Simulation summary

Ba₂HfO₆Y (#225) / r²SCAN / mean Bader basin volume (Ba) 23.9 Å³ / mean Bader basin volume (Y) 11.8 Å³ / mean Bader basin volume (Hf) 9.7 Å³ / mean Bader basin volume (O) 14.9 Å³
PPtZr (#187) / r²SCAN / mean Bader basin volume (Zr) 13.5 Å³ / mean Bader basin volume (Pt) 21.0 Å³ / mean Bader basin volume (P) 16.5 Å³
O₁₂Si₅Tl₄ (#15) / r²SCAN / mean Bader basin volume (Tl) 32.5 Å³ / mean Bader basin volume (Si) 2.8 Å³ / mean Bader basin volume (O) 17.5 Å³
Ag₂BaSSe (#108) / r2SCAN+rVV10 / mean Bader basin volume (Ag) 22.4 Å³ / mean Bader basin volume (Ba) 27.2 Å³ / mean Bader basin volume (Se) 36.3 Å³ / mean Bader basin volume (S) 26.1 Å³
C₆H₁₈N₂O₆S₂Zn (#15) / r2SCAN+rVV10 / mean Bader basin volume (N) 13.7 Å³ / mean Bader basin volume (H) 5.6 Å³ / mean Bader basin volume (Zn) 10.9 Å³ / mean Bader basin volume (C) 8.2 Å³ / mean Bader basin volume (O) 16.5 Å³ / mean Bader basin volume (S) 12.7 Å³
BiYZr (#139) / r2SCAN+rVV10 / mean Bader basin volume (Y) 18.5 Å³ / mean Bader basin volume (Zr) 21.5 Å³ / mean Bader basin volume (Bi) 38.8 Å³
BaCoLaNbO₆ (#1) / r2SCAN+U / mean Bader basin volume (Ba) 20.7 Å³ / mean Bader basin volume (La) 18.5 Å³ / mean Bader basin volume (Co) 9.0 Å³ / mean Bader basin volume (Nb) 8.8 Å³ / mean Bader basin volume (O) 12.6 Å³
La₂Pd₃Si₃ (#59) / r²SCAN / mean Bader basin volume (La) 21.4 Å³ / mean Bader basin volume (Pd) 20.7 Å³ / mean Bader basin volume (Si) 17.8 Å³
Cs2Cu2PdBr6 (C2/m) / r2SCAN+rVV10 / mean Bader basin volume (Cs) 36.9 Å³ / mean Bader basin volume (Cu) 15.3 Å³ / mean Bader basin volume (Pd) 20.0 Å³ / mean Bader basin volume (Br) 34.0 Å³
PdPtTi₂Zn₄ (#115) / r²SCAN / mean Bader basin volume (Ti) 10.1 Å³ / mean Bader basin volume (Pd) 19.9 Å³ / mean Bader basin volume (Pt) 22.5 Å³ / mean Bader basin volume (Zn) 13.4 Å³
SbSn₂Te₄ (#65) / r2SCAN+rVV10 / mean Bader basin volume (Sn) 24.0 Å³ / mean Bader basin volume (Sb) 25.4 Å³ / mean Bader basin volume (Te) 39.4 Å³
SY₆Zn₂ (#14) / r²SCAN / mean Bader basin volume (Y) 23.3 Å³ / mean Bader basin volume (Zn) 38.2 Å³ / mean Bader basin volume (S) 26.7 Å³